When BaPb₃Ti₄O₁₂ (I4mm, no. 107) is calculated with PBE+U (remark: doubtful: it includes the strain energy of another functional's geometry), the mixing enthalpy with respect to P4mm PbTiO₃ and P4mm BaTiO₃ is 2.414 meV atom⁻¹.